* Mg<sub>3</sub>NiGa<sub>3</sub> (C2/m, no. 12): r2SCAN reflectance (450 nm) 61 %, reflectance (550 nm) 52 %, reflectance (633 nm) 60 %, reflectance (650 nm) 62 %
* ScTiFe2 (P4/mmm): r2SCAN reflectance (450 nm) 47 %, reflectance (550 nm) 48 %, reflectance (633 nm) 52 %, reflectance (650 nm) 52 %
* Sc<sub>4</sub>Se<sub>2</sub>S (Cmmm, no. 65): r2SCAN reflectance (450 nm) 40 %, reflectance (550 nm) 52 %, reflectance (633 nm) 60 %, reflectance (650 nm) 59 %
* BaPdPtBi<sub>2</sub> (P2<sub>1</sub>/m, no. 11): r2SCAN+rVV10 reflectance (450 nm) 37 %, reflectance (550 nm) 40 %, reflectance (633 nm) 50 %, reflectance (650 nm) 52 %
* La<sub>2</sub>Rh<sub>2</sub>Al (C2/c, no. 15): r2SCAN reflectance (450 nm) 52 %, reflectance (550 nm) 50 %, reflectance (633 nm) 54 %, reflectance (650 nm) 54 %
* ZrAgZnSn (Pmmm): r2SCAN reflectance (450 nm) 50 %, reflectance (550 nm) 52 %, reflectance (633 nm) 49 %, reflectance (650 nm) 48 %
* Y<sub>3</sub>SiTe<sub>2</sub> (C2/c, no. 15): r2SCAN+rVV10 reflectance (450 nm) 34 %, reflectance (550 nm) 33 %, reflectance (633 nm) 31 %, reflectance (650 nm) 31 %
* IrAl<sub>3</sub> (P4<sub>2</sub>/mnm, no. 136): r2SCAN reflectance (450 nm) 55 %, reflectance (550 nm) 52 %, reflectance (633 nm) 53 %, reflectance (650 nm) 53 %
* NiRhAl2 (P4/mmm): r2SCAN reflectance (450 nm) 37 %, reflectance (550 nm) 38 %, reflectance (633 nm) 48 %, reflectance (650 nm) 51 %
* Ga2GeBi (I-42d): r2SCAN+rVV10 reflectance (450 nm) 33 %, reflectance (550 nm) 31 %, reflectance (633 nm) 36 %, reflectance (650 nm) 37 %
* Ca<sub>3</sub>Ir<sub>3</sub>Ge<sub>8</sub> (C2/m, no. 12): r2SCAN reflectance (450 nm) 51 %, reflectance (550 nm) 53 %, reflectance (633 nm) 55 %, reflectance (650 nm) 55 %
* Hf<sub>2</sub>MnIr (P4/mmm, no. 123): r2SCAN reflectance (450 nm) 53 %, reflectance (550 nm) 52 %, reflectance (633 nm) 52 %, reflectance (650 nm) 51 %
* Y<sub>3</sub>Cu<sub>7</sub>Al<sub>2</sub> (R-3m, no. 166): r2SCAN reflectance (450 nm) 41 %, reflectance (550 nm) 61 %, reflectance (633 nm) 66 %, reflectance (650 nm) 66 %
* ZrAuZn (P-62m, no. 189): r2SCAN reflectance (450 nm) 50 %, reflectance (550 nm) 57 %, reflectance (633 nm) 59 %, reflectance (650 nm) 59 %
* Sc<sub>5</sub>SbTe<sub>5</sub> (C2/m, no. 12): r2SCAN+rVV10 reflectance (450 nm) 37 %, reflectance (550 nm) 35 %, reflectance (633 nm) 32 %, reflectance (650 nm) 32 %
* SrTiPt (P4/nmm, no. 129): r2SCAN reflectance (450 nm) 42 %, reflectance (550 nm) 43 %, reflectance (633 nm) 46 %, reflectance (650 nm) 46 %
* La<sub>2</sub>IrPdAg (P4/nmm, no. 129): r2SCAN reflectance (450 nm) 49 %, reflectance (550 nm) 49 %, reflectance (633 nm) 52 %, reflectance (650 nm) 52 %
* HfZn<sub>2</sub>Sn (P4/mmm, no. 123): r2SCAN reflectance (450 nm) 56 %, reflectance (550 nm) 57 %, reflectance (633 nm) 52 %, reflectance (650 nm) 52 %
* AmSi2 (I41/amd): r2SCAN reflectance (450 nm) 49 %, reflectance (550 nm) 54 %, reflectance (633 nm) 55 %, reflectance (650 nm) 55 %
* Hf<sub>6</sub>PdGa<sub>2</sub> (P-62m, no. 189): r2SCAN reflectance (450 nm) 54 %, reflectance (550 nm) 53 %, reflectance (633 nm) 51 %, reflectance (650 nm) 51 %
* Sr<sub>2</sub>Zn<sub>17</sub> (R-3m, no. 166): r2SCAN reflectance (450 nm) 72 %, reflectance (550 nm) 71 %, reflectance (633 nm) 69 %, reflectance (650 nm) 68 %
* ordered LaIn<sub>0.5</sub>Al<sub>2.5</sub> (Amm2, no. 38): r2SCAN reflectance (450 nm) 60 %, reflectance (550 nm) 63 %, reflectance (633 nm) 65 %, reflectance (650 nm) 64 %
* ordered Mg<sub>0.625</sub>Hg<sub>0.375</sub> (P6<sub>3</sub>/mcm, no. 193): r2SCAN reflectance (450 nm) 80 %, reflectance (550 nm) 79 %, reflectance (633 nm) 79 %, reflectance (650 nm) 79 %
* ScPTe (Pmm2, no. 25): r2SCAN+rVV10 reflectance (450 nm) 41 %, reflectance (550 nm) 39 %, reflectance (633 nm) 41 %, reflectance (650 nm) 41 %